DFT results

FeRh$_3$AlGa (I4/mmm) was studied in PET-OMat-S (machine-learned potential), where its S-wave velocity of the polycrystalline material equals 2.922 km s⁻¹ and its Debye temperature from elastic constants equals 406.9 K.

NaScSTe (Cc) was studied in DFT-PBEsol (remark: doubtful: it relaxed to a cell whose proportions differ from the given one's by over 8%), where its S-wave velocity of the polycrystalline material equals 2.232 km s⁻¹ and its Debye temperature from elastic constants equals 252.5 K.

Ca$_4$NiPt$_3$Ga$_2$ (Cm) was studied in PET-OMat-S (machine-learned potential), where its S-wave velocity of the polycrystalline material equals 2.115 km s⁻¹ and its Debye temperature from elastic constants equals 254.5 K.

Within PET-OMAD-S (machine-learned potential), W$_3$Ta$_4$Mo$_5$ (Imm2) is found to have a S-wave velocity of the polycrystalline material of 2.310 km s⁻¹ and a Debye temperature from elastic constants of 306.2 K.

MgCd2ZnS4 (Pmm2) was studied in DFT-PBEsol, where its S-wave velocity of the polycrystalline material equals 2.255 km s⁻¹ and its Debye temperature from elastic constants equals 266.8 K.

Be$_2$Si$_2$P$_3$As (C2) was studied in DFT-PBEsol, where its S-wave velocity of the polycrystalline material equals 4.777 km s⁻¹ and its Debye temperature from elastic constants equals 610.8 K.

Within MACE-MPA-0 (machine-learned potential), SrNiAuZn$_2$ (Cmcm) is found to have a S-wave velocity of the polycrystalline material of 1.612 km s⁻¹ and a Debye temperature from elastic constants of 198.6 K.

Within PET-OMat-S (machine-learned potential), La$_3$SbBiAs (C2/c) is found to have a S-wave velocity of the polycrystalline material of 2.048 km s⁻¹ and a Debye temperature from elastic constants of 209.8 K.